DFT results

diamond (Fd-3m) with As_C defects at a concentration of 2.8×10²¹ cm⁻³ (site fraction 1.56%), non-SOC calculation, ordered array of neutral impurities, host at its undoped r2SCAN lattice constants by LAK on r2SCAN geometries (remark: not checked against measurements) → Fermi energy measured from the bottom of the conduction band for rigid filling of the undoped host bands with as many electrons 0.411 eV, Fermi-level density of states N(E_F) for the same number of electrons in rigid host bands 1.1e+22 per eV per cm³
MgZnO2 (Pmc21) with Ga on 12.5% of the Zn sites (2.6×10²¹ cm⁻³), ordered alloy, periodic array of neutral dopants, at the undoped r2SCAN lattice, no spin-orbit coupling by HSE06 on r2SCAN geometries (remark: not checked against measurements) → Fermi energy measured from the bottom of the conduction band for rigid filling of the undoped host bands with as many electrons 1.589 eV, Fermi-level density of states N(E_F) for the same number of electrons in rigid host bands 3.3e+21 per eV per cm³